Simulation summary

We ran PBE on SnPb₃Te₄ (space group P4/mmm) ((001)-plane biaxial strain: -1.2%) and found that its mean atomic volume is 34.0 Å³ per atom.

We ran PBEsol on Cd4InGaO6 (space group P2/m) and found that its mean atomic volume is 13.0 Å³ per atom.